Ta₂CSe₂ (R3̄m) by optB86b-vdW -> average volume per atom 17 Å3/atom
LiCuAl (P6̄2m) by DFT-PBE -> average volume per atom 14 Å3/atom